- monoclinic Ca2LaInS4 (P2/m, no. 10), -2.4% biaxial strain in the (001) plane: SCAN+rVV10 volume 25 Å³/atom